1. SrLa4 in I4/mmm, yttrium replacing strontium, 1 out of 5: PBEsol lattice parameter a 3.674 Å, cell parameter along the c axis 26.57 Å, average distance from the impurity site to the 12 nearest atoms 3.762 Å, change in average atomic volume -2.105 %
2. rutile-type ZrO2 in P42/mnm: HSE06 lattice parameter a 4.857 Å, cell parameter along the c axis 3.249 Å, calculated density 5.340 g cm⁻³, mean NN distance 2.100 Å, mean Zr–neighbor distance (6 nearest neighbors) 2.101 Å; vs observed: ZrO2 (baddeleyite, P21/c): density = 5.89 g/cm³
3. AgTlSn2Cl6 in P1: PBEsol lattice parameter a 6.708 Å, b 7.368 Å, cell parameter along the c axis 7.504 Å
4. TiVGe in P4/nmm, Si substituting for Ge, 1 in 8: r2SCAN lattice parameter a 3.567 Å, cell parameter along the c axis 7.021 Å, average distance from the impurity site to the 9 nearest atoms 2.570 Å, change in average atomic volume -0.500 %
5. EuMgBi2 in Fmmm: PBEsol lattice parameter a 6.471 Å, b 6.472 Å, cell parameter along the c axis 21.94 Å, calculated density 8.591 g cm⁻³, mean NN distance 3.153 Å, mean Eu–neighbor distance (12 nearest neighbors) 3.520 Å
6. Ni2Ag2In5Bi in P3m1: r2SCAN lattice parameter a 4.536 Å, cell parameter along the c axis 11.87 Å, calculated density 8.759 g cm⁻³, mean NN distance 2.764 Å, smallest interatomic separation 2.631 Å
7. Ga2BAs3 in I-4m2: r2SCAN lattice parameter a 3.774 Å, cell parameter along the c axis 16.44 Å
8. ordered HfTa1.5Nb1.5C4 in C2/m, nitrogen replacing carbon (next to 1 Hf, 2 Nb and 3 Ta), doped with 6.25% nitrogen: r2SCAN lattice parameter a 11.03 Å, b 6.373 Å, cell parameter along the c axis 6.381 Å, average distance from the impurity site to the 6 nearest atoms 2.293 Å, change in average atomic volume -0.185 %
9. Y5Ru2Ga in Fmmm, indium replacing gallium, 1 out of 4: r2SCAN lattice parameter a 10.79 Å, b 10.79 Å, cell parameter along the c axis 13.58 Å, average distance from the impurity site to the 10 nearest atoms 3.312 Å, change in average atomic volume 1.103 %
10. Mg5Zn in Pmmm, silver replacing zinc, 1 out of 12: PBEsol lattice parameter a 3.126 Å, b 3.134 Å, cell parameter along the c axis 12.78 Å, average distance from the impurity site to the 12 nearest atoms 2.941 Å, change in average atomic volume 0.041 %
11. Mg3Y3CuZnAl in P-6: r2SCAN lattice parameter a 7.610 Å, cell parameter along the c axis 4.047 Å
12. CaSiN2 in I-42d: HSE06 lattice parameter a 5.219 Å, cell parameter along the c axis 7.034 Å, calculated density 3.334 g cm⁻³, mean NN distance 1.918 Å, smallest interatomic separation 1.749 Å
13. Hf3Mn2Ir in P4/mmm: PBEsol lattice parameter a 3.154 Å, cell parameter along the c axis 9.508 Å, calculated density 14.70 g cm⁻³, mean NN distance 2.708 Å, smallest interatomic separation 2.679 Å
14. Cs2IrClBr5 in I4mm: r2SCAN lattice parameter a 7.444 Å, cell parameter along the c axis 11.00 Å
15. CdSe in Fm-3m, indium replacing cadmium, 1 out of 27: r2SCAN lattice parameter a 5.689 Å, average distance from the impurity site to the 6 nearest atoms 2.798 Å, change in average atomic volume 0.193 %
16. Fe2CoPd in P4/mmm, rhodium replacing cobalt (14-fold site), doped with 16.7% rhodium: PBEsol lattice parameter a 2.721 Å, cell parameter along the c axis 19.96 Å, average distance from the impurity site to the 14 nearest atoms 2.639 Å, change in average atomic volume 1.530 %